Q: What does r2SCAN with HSE06 band edges give for Ba4Nb2O12Te (space group R3m)?
A: The p-type limit of EF − EV is 1.86 eV.